DFT results

- face-centered cubic ruthenium metal, Ru_i⁰ defect, 27-atom cell, from the pure elements: GFN1-xTB (tight binding) formation enthalpy 6.83 eV
- Pt3S2Se4 (C2/m, No. 12), Pt_S⁰ defect, 27-atom cell, from the pure elements: PBEsol formation enthalpy 0.59 eV